{"formula": "rhombohedral BaTiO3 (11-20)/Y2Ti2O7 (110) heterostructure", "xc": "r2SCAN+rVV10 with HSE06 band edges", "valence offset (film less substrate) [eV]": 0.295, "conduction offset (film less substrate) [eV]": -0.540}
{"formula": "MgSe (100)/GaAs (110) heterostructure", "xc": "r2SCAN+rVV10 with HSE06 band edges", "valence offset (film less substrate) [eV]": -1.25, "conduction offset (film less substrate) [eV]": -0.0156}
{"formula": "film of InP (110) on CuGaS2 (110)", "xc": "r2SCAN+rVV10", "work of separation [J/m²]": 0.620, "shortest distance across [Å]": 2.19, "interface dipole [eV]": -0.189}
{"formula": "HfTi4N4", "sg": "C2/m", "xc": "r²SCAN", "magnetic moment [μB per atom]": 0.00}
{"formula": "trigonal SrMg5Sb4", "sg": "#164", "case": "partner: Mg(0001), face: (1 0 2)", "xc": "a learned potential, on a structure that it relaxed and DFT didn't", "work of adhesion to Mg(0001) by a learned potential, on a structure that it relaxed and DFT didn't [J/m²]": 0.56, "wetting ratio with Mg(0001) by a learned potential, on a structure that it relaxed and DFT didn't": 0.435, "energy of the interface with Mg(0001) by a learned potential, on a structure that it relaxed and DFT didn't [J/m²]": 0.59}
{"formula": "film of RuSi (110) on ScAlN2 (110) [wurtzite (10-10)], fit 2", "xc": "r2SCAN+rVV10", "work of separation [J/m²]": 2.85, "shortest distance across [Å]": 1.75, "interface dipole [eV]": 2.38}
{"formula": "film of NbSe2 (0001) on CsN3 (112)", "xc": "r2SCAN+rVV10", "shortest distance across [Å]": 3.45, "interface dipole [eV]": 1.02}
{"formula": "orthorhombic Y2Ni3B6", "sg": "#65", "xc": "r²SCAN", "largest atomic moment [μB]": 0.31, "magnetisation [T]": 0.06, "size of the spin polarisation at Fermi level [%]": 17, "lead of parallel spins over the best other order [meV per magnetic atom]": 4}
{"formula": "film of FeNi3 (111) on GeSb2Te4 (0001)", "xc": "r2SCAN+rVV10", "remark": "this method failed a lab check: work of separation", "work of separation [J/m²]": 1.47}
{"formula": "film of Pt (110) on Mo3Ge (110)", "xc": "r2SCAN+rVV10", "work of separation [J/m²]": 6.30, "shortest distance across [Å]": 2.55, "contact potential [eV]": 1.45}
{"formula": "Pnma SnS(100) on Fm-3m MgO(100)", "xc": "r2SCAN+rVV10 with HSE06 band edges", "valence offset (film less substrate) [eV]": 1.79, "conduction offset (film less substrate) [eV]": -3.67}
{"formula": "film of SrSi6N8 (010) on Rb2S (111)", "xc": "r2SCAN+rVV10", "work of separation [J/m²]": 0.297, "shortest distance across [Å]": 3.00, "interface dipole [eV]": 1.23}